According to r2SCAN on r2SCAN+rVV10 geometries, an S atom (in C2H5S; bonded to C, and to 3 La of the surface) of reacted EtSH (split into C2H5S (on La) and H (on O)) on bare hexagonal La2O3(0001) (coverage 0.83 per nm²) (remark: other products may be lower) has a Bader charge of S (ground state) of -0.72 e.
At the r2SCAN meta-GGA level, interstitially incorporated Ta in amorphous Hf41Si11N48 (relaxed from the largest voids, mean over sites) (remark: this method missed its lab check; a learned potential made the glass; other atoms move most in some hops; single hops understate the barrier to diffusion) shows a barrier of the easiest single hop of 1.45 eV and a solution energy at the easiest hop's saddle (against bulk Ta) of 2.37 eV.
According to PBEsol on HSE06 geometries, the Mn_{Ga}-Sc_{Ga} complex in hexagonal GaN (charge 0, spin 2, about Cs symmetry, nucleus: Ga with 4 N at 1.93 to 1.96 Å, 3.22 Å from the atom with the most spin, mean of 2 alike) (remark: the isotropic part lacks core polarization) has an isotropic ⁶⁹Ga hyperfine coupling a of 24.0 MHz and an axial ⁶⁹Ga hyperfine coupling b (A∥ = a + 2b) of 1.69 MHz.
According to HSE06 hybrid DFT, Fe_{Hf} in ordered Hf0.5Zr0.5O2 (No. 2) (an ordered alloy) has a distance from the Fe atom to its nearest neighbour, O (charge +3) of 1.77 Å, a displacement of the Fe atom from the lattice site (charge +3) of 0.50 Å, a distance from the Fe atom to its nearest neighbour, O (charge +2) of 1.76 Å, a displacement of the Fe atom from the lattice site (charge +2) of 0.46 Å, a distance from the Fe atom to its nearest neighbour, O (charge -1) of 1.95 Å and a displacement of the Fe atom from the lattice site (charge -1) of 0.13 Å.
According to DD-RSH-CAM, Co_{Hf} in tetragonal HfO2 (remark: this method missed its lab check on levels) has an emission width at 300 K (electron capture at charge -1) of 0.78 eV.
According to RPBE, C diffusion along the fcc Ir Σ3[1-10](111) STGB (remark: the same calculation in r2SCAN missed its lab check) has a migration barrier of the interstitial C (along [1-10]) of 1.19 eV and a migration barrier of the interstitial C (along [11-2]) of 1.19 eV.
At the rev-vdW-DF2 on r2SCAN+rVV10 geometries level, the reaction B-N + CH3OH → B-OCH3 + H-N of one molecule with one B-N bond in H-containing amorphous SiBCN (8 at.% H, simulated as Si28B24N54C8H10) (at one 1.46 Å bond picked for a low transition state, with the attacked B bonded to 2 N and 1 C, and the leaving N to 1 B and 2 Si at angles of 109° and 114° to the bond) (remark: the same calculation in r2SCAN+rVV10 missed its lab check on reaction energies; the glass is a bond-switching model; this glass's gap and easiest reactions may be those of defects; the attacked bond doesn't fully break) shows a reaction energy (from the free gas and the empty glass, negative if favourable) of -0.85 eV.
According to HSE06 on r2SCAN geometries, an O atom (bonded to 4 In at 2.02 to 2.24 Å) in In-Ga-O in the amorphous phase (In:Ga at. ratio 3:1) (defect-free, quenched sample 6) (remark: such values missed their lab check; a learned potential made the glass) has a quadrupole coupling C_Q of ¹⁷O of -2.45 MHz.
At the PBEsol on rescaled r2SCAN geometries level, a freestanding 4.96 nm (010) film of TiSi2 (No. 63) (36 atomic layers, both faces Si-terminated and cut 1.99 Å above the next Ti layer) (remark: not checked against measurements) shows an excess energy over the bulk crystal (0 K, surplus atoms referred to diamond Si) of 0.061 eV/atom and an excess energy per nominal surface area (0 K, surplus atoms referred to diamond Si) of 1.72 J/m².
At the HSE06 hybrid DFT level, Co_{Zn} in zincite (ZnO) (net spin 4 μB at charge +1 and 3 μB at charge 0) (remark: such values missed their lab check) shows a relaxation energy (charge +1, from the geometry of charge 0) of 0.87 eV, a Huang Rhys factor (charge +1, from the geometry of charge 0) of 14, an effective phonon energy (charge +1, along the +1/0 configuration coordinate) of 59 meV, a relaxation energy (charge 0, from the geometry of charge +1) of 0.88 eV, a Huang Rhys factor (charge 0, from the geometry of charge +1) of 15 and an effective phonon energy (charge 0, along the +1/0 configuration coordinate) of 56 meV.
According to RPBE//rev-vdW-DF2, SiH2I2 on silicon-terminated CoSi2(111) with a pre-existing N,N′-diisopropylacetamidinate (iPr-amd) coverage of 1.3 per nm² (1.49 nm² cell, iPr-amd: N,N'-diisopropylacetamidinate) (remark: the same calculation in rev-vdW-DF2 missed its lab check on clean surfaces; the clean surface's cell may differ in width) has a change in adsorption energy from the clean surface (positive if weaker) of 0.15 eV.
At the ωB97X-D3(BJ) level, gaseous PdF(hfac) (name: fluoro(hexafluoroacetylacetonato)palladium) shows a Hirshfeld charge on the Pd atom of 0.75 e, a Hirshfeld charge on the lone F on the central Pd of -0.42 e and a Hirshfeld charge on the hexafluoroacetylacetonato ligand of -0.33 e.
At the HSE06 on r2SCAN geometries level, an O atom (bonded to 3 In and 1 Ga at 1.99 to 2.20 Å) in In-Ga-O in the amorphous phase (In:Ga at. ratio 1:2) (defect-free, quenched sample 4) (remark: such values missed their lab check; a learned potential made the glass) shows a quadrupole coupling C_Q of ¹⁷O of -1.52 MHz.
At the optB88-vdW//rev-vdW-DF2 level, the reaction W(C6H6)2* → W(cyclo[CCHCHCHCHCH])(C6H6)* + H* on W(110) (remark: this method puts whole depositions too far uphill; an adsorbate's ring lies on the surface, and has nearly left its metal) shows a reaction energy (each species adsorbed separately) of -4.54 eV.
At the HISS level, Ge_Ga-H complex near the a-HfO2/a-InGaZnO4 interface (2.9 Å into the amorphous InGaZnO4 from interface 1) (remark: one site in one model; a metastable level in HSE06; the glass itself may hold the carrier; includes a wider rearrangement of the stack; the same calculation in HSE06 missed its lab check) shows a transition level above valence band of amorphous InGaZnO4 (+1/0) of 3.04 eV.
According to rev-vdW-DF2, the band of the Si-O stretch of OH bonded to Si (mixed with the antisymmetric Si-O stretch of OH bonded to Si; bend of OH bonded to Si; the higher in wavenumber of 2 such; one mode per cell) on OH-terminated amorphous SiO2 (4.1 OH nm⁻²) (1.5 nm² cell) (remark: one small patch, and a learned potential made the glass) has a mean length of the stretching bonds of 1.605 Å.